Calculated properties

## Heusler Co2GaMn, (110) slab, 8.0 Å thick
DFT-PBEsol results
surface energy: 2.48 J m-2

## GeSe, atomically thin sheet
DFT-r2SCAN results
remark: doubtful
E_vac − E_VBM: 5.93 eV

## SSc5Se4Si (space group #12)
vdW-DF2 results
D(E) averaged from about 0.4 eV below to about 0.4 eV above EF: 0.271 states/eV per atom

## Mn2FeGa (space group Fm-3m), (110) surface, 8.2 Å film
DFT-PBEsol results
work function Φ: 4.68 eV

## Ge2NiZr2 (space group #12)
DFT-PBEsol results
ΘD (elastic): 429.6 K

## TaW2N3 (space group P3m1), neutral W vacancy (site 1 of 4), 48-atom cell, from the pure elements
OFR2 results
remark: doubtful: it includes the strain energy of another functional's geometry
defect formation enthalpy ΔHf: 0.41 eV

## Cs2MoOF5, (100) film, about 10 Å thick ({110} on the underlying cubic axes)
DFT-HSE06 results
CBM depth below vacuum: 3.09 eV

## CN4Nb4Ta (space group #107), (110) slab, 8.8 Å thick
DFT-PBEsol results
work function Φ: 3.35 eV

## orthorhombic BaO3Ti, nickel on the titanium site (NiTi), 1 out of 8
DFT-r2SCAN results
length of lattice vector a: 3.953 angstrom
cell parameter along the b axis: 5.682 angstrom
c-axis lattice parameter: 5.716 angstrom
avg. dopant–NN distance (6 neighbors): 1.952 angstrom
change in average atomic volume: -1.401 %

## ZrCrB (space group P4/nmm), neutral Cr vacancy, 24-atom cell
OFR2 results
D(E) averaged from about 0.4 eV below to about 0.4 eV above EF: 0.778 states/eV per atom

## CrFeMo2Ta2 (space group #12)
MS1 results
net magnetic moment μ: 0.52 μ_B/atom

## NSnTi2 (space group #194)
DFT-r2SCAN results
D(E) averaged from about 0.4 eV below to about 0.4 eV above EF: 0.631 states/eV per atom